{"compound": "cubic Sr2FeZnO6", "space_group": "Fm-3m", "system": "under 9 GPa pressure", "method": "TM", "density of states N(E) averaged over approximately E_F ± 0.2 eV [states/eV per atom]": 0.475, "spin polarisation near the Fermi level [%]": -64.89, "largest local spin magnetic moment μ_spin [μ_B]": 2.287}
{"compound": "Cu2Al3", "space_group": "P-3m1", "system": "+2.4% uniaxial strain along [1-100], other dimensions held", "method": "vdW-DF-cx", "density of states N(E) averaged over approximately E_F ± 0.2 eV [states/eV per atom]": 0.303, "strain energy [meV/atom]": 4.796, "uniaxial stress σ (positive in tension) [GPa]": 3.893}
{"compound": "tetragonal CoIn6", "space_group": "P4/mmm", "method": "HSE", "density of states N(E) averaged over approximately E_F ± 0.2 eV [states/eV per atom]": 0.482}
{"compound": "tetragonal La2Cu3ZnSn4", "space_group": "P-4m2", "system": "under biaxial strain of +1.5% in the (001) plane, other dimensions fixed", "method": "r²SCAN", "density of states N(E) averaged over approximately E_F ± 0.2 eV [states/eV per atom]": 0.285, "strain energy [meV/atom]": 4.867, "⟨σ_∥⟩ (tension positive) [GPa]": 2.512}
{"compound": "AlB2-type HfB2", "space_group": "P6/mmm", "system": "+3% uniaxial strain along [0001]", "method": "WC", "density of states N(E) averaged over approximately E_F ± 0.2 eV [states/eV per atom]": 0.100}
{"compound": "MnFe5Ga4", "space_group": "P4/mmm", "system": "+3.38% shear strain between [100] and [001]", "method": "GGA-PBEsol", "density of states N(E) averaged over approximately E_F ± 0.2 eV [states/eV per atom]": 1.163, "spin polarisation near the Fermi level [%]": -21.45, "largest local spin magnetic moment μ_spin [μ_B]": 1.996, "strain energy [meV/atom]": 5.835, "τ [GPa]": 4.753}
{"compound": "orthorhombic vanadium(II) sulfide", "space_group": "Pnma", "method": "LDA", "density of states N(E) averaged over approximately E_F ± 0.2 eV [states/eV per atom]": 0.944}
{"compound": "hexagonal Hf3Ti3CoSeS", "space_group": "P-6", "system": "under biaxial strain of +1.6% in the (0001) plane, other dimensions fixed", "method": "HISS+SOC", "density of states N(E) averaged over approximately E_F ± 0.2 eV [states/eV per atom]": 0.378}
{"compound": "tetragonal MnPt3Ni4", "space_group": "P4/mmm", "system": "ε_biax = +1% in the (001) plane", "method": "HSE", "remark": "not the ground state", "density of states N(E) averaged over approximately E_F ± 0.2 eV [states/eV per atom]": 0.384, "spin polarisation near the Fermi level [%]": -44.43, "largest local spin magnetic moment μ_spin [μ_B]": 3.914}
{"compound": "monoclinic Hf2TiWC4", "space_group": "C2/m", "method": "r²SCAN", "density of states N(E) averaged over approximately E_F ± 0.2 eV [states/eV per atom]": 0.292}
{"compound": "tetragonal Au5Zn4Ge", "space_group": "P4/mmm", "system": "under 8 GPa pressure", "method": "HISS", "density of states N(E) averaged over approximately E_F ± 0.2 eV [states/eV per atom]": 0.180}
{"compound": "Au", "space_group": "R-3m", "method": "HSE03+SOC", "density of states N(E) averaged over approximately E_F ± 0.2 eV [states/eV per atom]": 0.259, "Fermi velocity averaged over the Fermi surface [10⁵ m/s]": 13.78}